{"formula": "RhNbTaTi", "sg": "F-43m", "xc": "r²SCAN", "D(E) averaged from about 0.2 eV below to about 0.2 eV above EF [states/eV per atom]": 0.908, "average Fermi velocity [10⁵ m/s]": 3.002}
{"formula": "Pd5Pt2 (001)", "sg": "C2/m", "case": "6.1-Å-thick slab", "xc": "r2SCAN+SOC", "D(E) averaged from about 0.2 eV below to about 0.2 eV above EF [states/eV per atom]": 1.518}
{"formula": "TaCs2I6 (111)", "sg": "Fm-3m", "case": "19.7-Å-thick slab", "xc": "r²SCAN", "D(E) averaged from about 0.2 eV below to about 0.2 eV above EF [states/eV per atom]": 1.116}
{"formula": "RhIr3", "case": "(111) surface slab, thickness ≈ 9 Å, Zr substituted for the outermost Rh", "xc": "PBEsol", "remark": "doubtful", "D(E) averaged from about 0.2 eV below to about 0.2 eV above EF [states/eV per atom]": 0.901}
{"formula": "VTi2WC4 (11-20)", "sg": "R3m", "case": "4.5-Å-thick slab", "xc": "PBEsol", "D(E) averaged from about 0.2 eV below to about 0.2 eV above EF [states/eV per atom]": 0.633}
{"formula": "Cr3N2 (0001)", "sg": "R-3c", "case": "9.4-Å-thick slab", "xc": "vdW-DF-C09", "D(E) averaged from about 0.2 eV below to about 0.2 eV above EF [states/eV per atom]": 0.855}
{"formula": "Al4CuTi2 (11-20)", "sg": "R3m", "case": "4.2-Å-thick slab", "xc": "HSE12", "remark": "doubtful: the cells may differ in a second way, such as a distortion that only some of them made, so their differences needn't come from the stated change", "D(E) averaged from about 0.2 eV below to about 0.2 eV above EF [states/eV per atom]": 0.414}
{"formula": "CuTi2H2 (100)", "sg": "I4/mmm", "case": "7.8-Å-thick slab", "xc": "HSEsol", "D(E) averaged from about 0.2 eV below to about 0.2 eV above EF [states/eV per atom]": 0.363}
{"formula": "BaCu2Al", "sg": "R-3m", "xc": "r2SCAN+SOC", "D(E) averaged from about 0.2 eV below to about 0.2 eV above EF [states/eV per atom]": 0.479, "average Fermi velocity [10⁵ m/s]": 6.055}
{"formula": "InPtRhSc (100)", "sg": "I-4m2", "case": "10.7-Å-thick slab", "xc": "r2SCAN+D3(BJ)-ATM", "D(E) averaged from about 0.2 eV below to about 0.2 eV above EF [states/eV per atom]": 0.411}
{"formula": "Y2Rh2Au", "sg": "P4/mbm", "case": "(100) surface, 10.7 Å film", "xc": "r²SCAN", "D(E) averaged from about 0.2 eV below to about 0.2 eV above EF [states/eV per atom]": 0.531}
{"formula": "TaTi2 (10-11)", "sg": "P6/mmm", "case": "9.1-Å-thick slab", "xc": "HSEsol", "remark": "doubtful: the cells may differ in a second way, such as a distortion that only some of them made, so their differences needn't come from the stated change", "D(E) averaged from about 0.2 eV below to about 0.2 eV above EF [states/eV per atom]": 1.103}
{"formula": "CuPd6Ba2P", "sg": "R-3m", "xc": "PBEsol", "D(E) averaged from about 0.2 eV below to about 0.2 eV above EF [states/eV per atom]": 0.274}
{"formula": "Cs2LiFeCl6", "case": "(110) film, about 14 Å thick, with I for the outermost Cl", "xc": "PBEsol", "D(E) averaged from about 0.2 eV below to about 0.2 eV above EF [states/eV per atom]": 0.648, "spin polarization near the Fermi level [%]": -92.75, "maximum local spin moment [μB]": 3.770}
{"formula": "In2Te (100)", "sg": "C2/m", "case": "12.5-Å-thick slab", "xc": "mBEEF", "D(E) averaged from about 0.2 eV below to about 0.2 eV above EF [states/eV per atom]": 0.223}
{"formula": "InBaGe (11-20)", "sg": "P3m1", "case": "11.4-Å-thick slab", "xc": "PBEsol", "D(E) averaged from about 0.2 eV below to about 0.2 eV above EF [states/eV per atom]": 0.521}
{"formula": "Ru6NbTi5 (001)", "sg": "Immm", "case": "6.5-Å-thick slab", "xc": "r²SCAN", "D(E) averaged from about 0.2 eV below to about 0.2 eV above EF [states/eV per atom]": 0.704}
{"formula": "Al2MnCr", "sg": "P4mm", "xc": "vdW-DF2", "D(E) averaged from about 0.2 eV below to about 0.2 eV above EF [states/eV per atom]": 0.395, "average Fermi velocity [10⁵ m/s]": 2.802}
{"formula": "TiZnGa", "sg": "P-6m2", "xc": "r2SCAN+SOC", "D(E) averaged from about 0.2 eV below to about 0.2 eV above EF [states/eV per atom]": 0.394, "average Fermi velocity [10⁵ m/s]": 3.733}
{"formula": "PtPdCaGe2 (100)", "sg": "P4/nmm", "case": "6.5-Å-thick slab", "xc": "r²SCAN", "remark": "doubtful", "D(E) averaged from about 0.2 eV below to about 0.2 eV above EF [states/eV per atom]": 0.544}
{"formula": "Pt5Mo", "case": "(010) surface slab, thickness ≈ 12 Å, Au substituted for the outermost Pt", "xc": "PBEsol", "D(E) averaged from about 0.2 eV below to about 0.2 eV above EF [states/eV per atom]": 0.712}
{"formula": "ZrTiN2", "sg": "I41/amd", "case": "(001) surface, 10.9 Å film", "xc": "r²SCAN", "D(E) averaged from about 0.2 eV below to about 0.2 eV above EF [states/eV per atom]": 0.410}
{"formula": "MoW4Nb", "sg": "Amm2", "xc": "HSEsol", "D(E) averaged from about 0.2 eV below to about 0.2 eV above EF [states/eV per atom]": 0.335}
{"formula": "ZnMoNb2 (110)", "sg": "P4/mmm", "case": "9.2-Å-thick slab", "xc": "r²SCAN", "D(E) averaged from about 0.2 eV below to about 0.2 eV above EF [states/eV per atom]": 0.762}
{"formula": "ReMoS3Te", "sg": "Pm", "case": "ultrathin sheet, N = 2 layers", "xc": "r2SCAN+D3(BJ)", "remark": "doubtful: the cells may differ in a second way, such as a distortion that only some of them made, so their differences needn't come from the stated change", "D(E) averaged from about 0.2 eV below to about 0.2 eV above EF [states/eV per atom]": 0.552}
{"formula": "ScY4S4 (100)", "sg": "I4/m", "case": "8.4-Å-thick slab", "xc": "PBEsol", "D(E) averaged from about 0.2 eV below to about 0.2 eV above EF [states/eV per atom]": 0.536}
{"formula": "In4CuPt2 (11-20)", "sg": "R-3m", "case": "10.7-Å-thick slab", "xc": "r2SCAN+SOC", "D(E) averaged from about 0.2 eV below to about 0.2 eV above EF [states/eV per atom]": 0.439}
{"formula": "Nb2Ti2ZrN5 (110)", "sg": "I4mm", "case": "8.7-Å-thick slab", "xc": "optB88-vdW", "D(E) averaged from about 0.2 eV below to about 0.2 eV above EF [states/eV per atom]": 0.421}
{"formula": "Al3Cu2Ru (110)", "sg": "P4/mmm", "case": "12.8-Å-thick slab", "xc": "HSE06", "D(E) averaged from about 0.2 eV below to about 0.2 eV above EF [states/eV per atom]": 0.247}
{"formula": "Pd2La2SiAs (11-20)", "sg": "P-6m2", "case": "10.7-Å-thick slab", "xc": "vdW-DF-cx", "D(E) averaged from about 0.2 eV below to about 0.2 eV above EF [states/eV per atom]": 0.653}
{"formula": "SrAuBi2", "sg": "P4/nmm", "xc": "r2SCAN+SOC", "D(E) averaged from about 0.2 eV below to about 0.2 eV above EF [states/eV per atom]": 0.553}
{"formula": "Al3CuMg3Ge2 (10-10)", "sg": "P-62m", "case": "17.4-Å-thick slab", "xc": "AM05", "D(E) averaged from about 0.2 eV below to about 0.2 eV above EF [states/eV per atom]": 0.251}